formula, symmetry, case, method, remark, result, experiment
Sr2YScAg4Zn4, C2/m, -, HISS, -, electronic density of states near the Fermi level (within about 0.4 eV) 0.625 states/eV per atom, -
Ti4NbW3Cu4, P-1, -, r²SCAN+SOC, -, electronic density of states near the Fermi level (within about 0.4 eV) 0.634 states/eV per atom, -
MnCo4Te6, R-3, -3% biaxial strain in the (0001) plane, DFT-LDA, not the ground state, electronic density of states near the Fermi level (within about 0.4 eV) 0.802 states/eV per atom; spin polarisation in the vicinity of the Fermi level -7.44 %; largest atomic spin magnetic moment 3.190 Bohr magnetons, -
Pt3In7, Im-3m, -, r²SCAN, doubtful, electronic density of states near the Fermi level (within about 0.4 eV) 0.271 states/eV per atom, -
Nb4VC3, P63/mmc, on the lattice of Nb4AlC3, GGA-PBEsol, -, electronic density of states near the Fermi level (within about 0.4 eV) 0.573 states/eV per atom; spin polarisation in the vicinity of the Fermi level 6.51 %; largest atomic spin magnetic moment 1.644 Bohr magnetons, -
In4Al2N5P, P3m1, -, vdW-DF3-opt2, -, electronic density of states near the Fermi level (within about 0.4 eV) 0.094 states/eV per atom, -
Mn5B3, I4/mcm, -, GGA-PBEsol, -, electronic density of states near the Fermi level (within about 0.4 eV) 0.865 states/eV per atom; spin polarisation in the vicinity of the Fermi level 31.38 %; isotropic shear modulus μ (Hill approximation) 176.1 GPa; Young's modulus (Voigt–Reuss–Hill average) 437.8 GPa; C11 519.7 GPa; C12 135.6 GPa, -
CrPtPdNi, P2/m, -, LAK, -, electronic density of states near the Fermi level (within about 0.4 eV) 0.765 states/eV per atom; spin polarisation in the vicinity of the Fermi level -13.22 %; largest atomic spin magnetic moment 3.516 Bohr magnetons, -
CrCu2, I4/mmm, on the lattice of CrAu2, rev-vdW-DF2, -, electronic density of states near the Fermi level (within about 0.4 eV) 0.576 states/eV per atom; largest atomic spin magnetic moment 3.505 Bohr magnetons, -
ordered Mo0.5W0.5B2, R-3m, R-3m order with 14% unlike pairs, LAK, -, electronic density of states near the Fermi level (within about 0.4 eV) 0.273 states/eV per atom, -
Co2P2O7, C2/m, -, DFT-LDA, -, electronic density of states near the Fermi level (within about 0.4 eV) 0.669 states/eV per atom; spin polarisation in the vicinity of the Fermi level -99.41 %; largest atomic spin magnetic moment 2.610 Bohr magnetons, -
Cd5MnPt6, Immm, -, HSE12, -, electronic density of states near the Fermi level (within about 0.4 eV) 0.187 states/eV per atom; spin polarisation in the vicinity of the Fermi level -4.07 %; largest atomic spin magnetic moment 4.542 Bohr magnetons, -
Ru6Cu2IrCo6, Cm, +1.6% uniaxial strain along [001], HSE, not the ground state, electronic density of states near the Fermi level (within about 0.4 eV) 0.489 states/eV per atom; spin polarisation in the vicinity of the Fermi level -19.09 %; largest atomic spin magnetic moment 2.340 Bohr magnetons, -
Ge5Si8C, R3m, -1% biaxial strain in the (0001) plane, r²SCAN+rVV10, -, electronic density of states near the Fermi level (within about 0.4 eV) 0.060 states/eV per atom, -
Mn2Pd3, I4/mmm, spins up-up-down, DFT-LDA, -, electronic density of states near the Fermi level (within about 0.4 eV) 0.562 states/eV per atom; spin polarisation in the vicinity of the Fermi level -1.41 %; largest atomic spin magnetic moment 3.677 Bohr magnetons; E − E(FM start) -69.33 meV per Mn atom, "Mn0.80Pd1.20 (alloy, CuAuI type, P4/mmm): ordered moment 4.2 μB (for Mn, 298 K, neutron diffraction)"
Mn5FeC2, Pmn21, at 2 GPa, r²SCAN, -, electronic density of states near the Fermi level (within about 0.4 eV) 1.109 states/eV per atom, -
Sc4SiSe2S, Pmmm, -, r²SCAN+rVV10, -, electronic density of states near the Fermi level (within about 0.4 eV) 0.399 states/eV per atom, -
NiCo5Ge3, P63/mcm, at 6 GPa, MS-B86bl, -, electronic density of states near the Fermi level (within about 0.4 eV) 0.759 states/eV per atom; spin polarisation in the vicinity of the Fermi level -5.47 %; largest atomic spin magnetic moment 1.096 Bohr magnetons, -
W4Te7S, Pm, -, TM, -, electronic density of states near the Fermi level (within about 0.4 eV) 0.264 states/eV per atom, -
Ru2Cu3PtAl6, P4/mmm, -, HISS, -, electronic density of states near the Fermi level (within about 0.4 eV) 0.205 states/eV per atom, -
CaLaIr3Rh, R-3m, on the lattice of SrCaIr3Rh, SG4, -, electronic density of states near the Fermi level (within about 0.4 eV) 0.802 states/eV per atom, -
Cu2Al9, P21/c, -, PBEsol+SOC, -, electronic density of states near the Fermi level (within about 0.4 eV) 0.343 states/eV per atom, -
Gd6Cu2ZnAg3, I4mm, -, r²SCAN, -, electronic density of states near the Fermi level (within about 0.4 eV) 0.854 states/eV per atom; spin polarisation in the vicinity of the Fermi level 21.63 %; isotropic shear modulus μ (Hill approximation) 22.61 GPa; Young's modulus (Voigt–Reuss–Hill average) 60.98 GPa; C11 103.8 GPa; C12 39.06 GPa, -
MnIr3O8, R-3m, +1% uniaxial strain along [11-20], MS-B86bl, -, electronic density of states near the Fermi level (within about 0.4 eV) 0.648 states/eV per atom; spin polarisation in the vicinity of the Fermi level 4.31 %; largest atomic spin magnetic moment 3.037 Bohr magnetons, -